Calculated properties

At the DFT-r2SCAN level, Ba3CS [#2] shows a ΔHf of -0.99 eV per atom. At the DFT-r2SCAN level, Sc2Mn3Si [P63/mmc] shows a ΔHf of -0.37 eV per atom. According to DFT-r2SCAN, FePdAl2 [#225] has a ΔHf of -0.54 eV per atom. According to DFT-r2SCAN, Ta3O4N [C2/m] has a ΔHf of -2.30 eV per atom. According to r2SCAN+rVV10, ordered NiTe0.5S0.5 [#129] has a ΔHf of -0.26 eV per atom. According to DFT-r2SCAN, RbNaCoMnSe3 [#19] has a ΔHf of -0.96 eV per atom. At the DFT-r2SCAN level, 6H-BaRuO3 [#194] shows a ΔHf of -2.05 eV per atom. According to r2SCAN+U, Cu4O2(SeO4)F2 [#5] has a ΔHf of -0.94 eV per atom. According to DFT-r2SCAN, Ba4CuInBi4 [#33] has a ΔHf of -0.86 eV per atom. At the DFT-r2SCAN level, Na3AgCd2Bi2O [#71] shows a ΔHf of -0.51 eV per atom. At the DFT-r2SCAN level, V4MnNiIrSn [#166] shows a ΔHf of -0.29 eV per atom. According to r2SCAN+U+rVV10, YCoTiI7 [#12] has a ΔHf of -0.98 eV per atom. At the DFT-r2SCAN level, Zr4Fe7Co [#164] shows a ΔHf of -0.21 eV per atom. At the r2SCAN+rVV10 level, V2O5 [Cm] shows a ΔHf of -2.47 eV per atom. Experimentally, V2O5 (Pmmn) has a formation enthalpy of -373 kcal/mol (298 K). According to r2SCAN+rVV10, In2SnS5 [P-1] has a ΔHf of -0.65 eV per atom. At the DFT-r2SCAN level, CrFeNi2 [#139] shows a ΔHf of 0.00 eV per atom. According to DFT-r2SCAN, HfNbNi2 [#160] has a ΔHf of -0.30 eV per atom. According to DFT-r2SCAN, In2NbO3 [#4] has a ΔHf of -1.92 eV per atom. According to r2SCAN+U, Fe2TiO4 [P2/c] has a ΔHf of -2.18 eV per atom. In experiments on Fe2TiO4 (spinel, Fd-3m), the formation enthalpy is -356 kcal/mol (298 K). According to DFT-r2SCAN, CuHf2O5 [#187] has a ΔHf of -2.73 eV per atom. At the DFT-r2SCAN level, Ga2B3 [#12] shows a ΔHf of 0.07 eV per atom. According to r2SCAN+rVV10, Zr2PON [#58] has a ΔHf of -2.28 eV per atom. At the r2SCAN+U level, Ni3Si2O5(OH)4 [#157] shows a ΔHf of -1.86 eV per atom. According to r2SCAN+U+rVV10, BiNi2AlO6 [#29] has a ΔHf of -1.64 eV per atom. At the DFT-r2SCAN level, BeGa2GeN4 [#20] shows a ΔHf of -0.64 eV per atom. According to DFT-r2SCAN, LaScHfO5 [Cc] has a ΔHf of -3.60 eV per atom. According to DFT-r2SCAN, LaCu3O6 [#160] has a ΔHf of -1.33 eV per atom. At the r2SCAN+U level, Mo3O5 [C2/c] shows a ΔHf of -1.91 eV per atom. At the r2SCAN+D4 level, 1T-TiSe2 shows a ΔHf of -1.31 eV per atom. According to r2SCAN+U+rVV10, PdTiO2 [#6] has a ΔHf of -2.36 eV per atom. According to HSE06+D3, V3As2Se3 [#1] has a ΔHf of -0.86 eV per atom. According to r2SCAN+rVV10, Na2MoO3(O2) [#1] (no spin) has a ΔHf of -1.83 eV per atom.